Calculated properties

Pt2Tl2Ga (P-3m1) by r2SCAN meta-GGA => formation energy -0.23 eV per atom
GaInAs2 strained by −1% and capped with AlInAs2, cation layer first by DFT (PBEsol) => size of the barrier's strain 1.13 %